r2SCAN-D4//ωB97X-D3(BJ) predicts that gas-phase GeH₃⁺ formation via e⁻ + Ga(GeH₃)Cl₂ → GaCl₂ + GeH₃⁺ + 2e⁻ (remark: not checked against measurements) has a thermochemical threshold at 0 K of 10.86 eV. DFT-HSE06 predicts that a Si atom (bonded to 4 O at 1.56 to 1.68 Å; 4.7 Å into the amorphous Al2SiO5 from the interface at the Ga face (0001) of GaN) in a stack of Al₂SiO₅-covered GaN(0001) (remark: one small model of the interface) has a q_Si (IAO, ground state) of 1.77 e. rev-vdW-DF2//r2SCAN+rVV10 gives the reaction SiH2Cl2(g) → SiHCl2* + H* (dissociative adsorption) at the two atoms of one dimer (bare Si and bare Si) on Cl-terminated Si(001)-(2×1) except at the reaction site (2.36 nm² surface cell) (remark: r2SCAN+rVV10 missed its lab check on barriers) an activation energy from the adsorbed state of 0.43 eV, a TS energy vs. separated reactants of -0.21 eV, a backward reaction barrier of 1.88 eV and an overall activation energy, largest rise from any state to a later one of 0.43 eV. PBE0-D3(BJ) gives gaseous MoO(OEt)4 a dipole moment of 2.94 D, an E_HOMO of -7.82 eV, a computed ε_LUMO − ε_HOMO of 5.29 eV, a zero-point vibrational energy of 749.7 kJ/mol, a S°(298 K) of 595 J/(mol K) and a harmonic wavenumber of the most intense infrared absorption of 1127 cm⁻¹. DFT-r2SCAN predicts that the Σ3 (221̄)//(001) asymmetric [11̄0] tilt boundary of a rock-salt MgO bicrystal has a largest cavity radius, center to nearest nucleus of 2.56 Å. ωB97M-V/SMD//B3LYP-D4 with no outer waters predicts that the aqueous conversion of [Ce(SO4)(OH)(H2O)6] (dodecahedral, doublet, ligand bound by 1 sulfuryl O) to [Ce(SO4)(OH)(H2O)4] (pentagonal bipyramidal, doublet, ligand bound by 2 sulfuryl O) (balanced by liquid water; ligand, in any protonation state: sulfate) (remark: not checked against measurements) has a standard Gibbs energy change (ΔG°, 25 °C) of -1.8 kJ/mol. RPBE//rev-vdW-DF2 predicts that the reaction Mo(CH2CHCH2)4(g) + 2 CH3CH2OH(g) → Mo(s) + 4 CH3CHCH2(g) + 2 CH3CHO(g) (remark: this method missed its lab check, putting depositions too far uphill) has a reaction energy (electronic) of -1.81 eV, a reaction free energy at 200 °C with each gas at 1 bar of -5.09 eV, a reaction free energy at 300 °C with each gas at 1 bar of -5.71 eV and a reaction free energy at 400 °C with each gas at 1 bar of -6.32 eV. rev-vdW-DF2 predicts that the reaction Rh(EtCp)(CO)2(g) → Rh(s) + 23/4 C(s) + CO2(g) + 9/4 CH4(g) (remark: this method missed its lab check, putting depositions too far uphill) has a reaction energy (electronic) of -3.59 eV, a reaction free energy at 200 °C with each gas at 1 bar of -4.76 eV, a reaction free energy at 300 °C with each gas at 1 bar of -4.98 eV and a reaction free energy at 400 °C with each gas at 1 bar of -5.18 eV. DFT-r2SCAN predicts that Sc₅Pd₄Si₆ (space group Immm) (r2SCAN-relaxed structure, a < b < c) has a G/A (ballistic) across (001) of 0.138 ×10¹⁵ S/m², a G/A (ballistic) across (100) of 0.271 ×10¹⁵ S/m², a G/A (ballistic) across (010) of 0.193 ×10¹⁵ S/m², a G/A (ballistic) across (110) of 0.259 ×10¹⁵ S/m², a G/A (ballistic) across (101) of 0.263 ×10¹⁵ S/m² and a G/A (ballistic) across (011) of 0.180 ×10¹⁵ S/m². r2SCAN + T-matrix and Boltzmann transport predicts that Mo on C's site in C (space group Fd-3m) (neutral, 2 unpaired electrons, 1e20 defects/cm³, 300 K, relaxation-time approximation) (remark: this method missed its lab check; leaves out scattering by the defect's spin or reorientation) has a phonon frequency at 50% cumulative lattice thermal conductivity of 11 THz and a phonon mean free path ℓ at which the normalised accumulated κ is 50% of 150 nm. DFT-HSE06 gives P42/nmc tetragonal HfO₂ containing 6.25% lanthanum and 6.25% tantalum on the metal sites (relaxed lattice parameters and positions (zero stress), one Hf₂₈La₂Ta₂O₆₄ SQS, no configurational averaging) (remark: not checked against measurements; the tetragonal cell is distorted, and is tetragonal only on average) a shortest pseudocubic lattice parameter of 5.113 Å, an intermediate-length cell edge in the pseudocubic setting of 5.119 Å and a longest pseudocubic lattice constant of 5.213 Å. rev-vdW-DF2//r2SCAN+rVV10 predicts that the etch reaction ZnCl2(s) + 2 Hacac(g) → Zn(acac)2(g) + 2 HCl(g) of ZnCl₂ (bulk) (space group Pna21) (remark: only r2SCAN+rVV10 has a lab check's verdict) has an overall reaction energy per removed atom of 1.73 eV.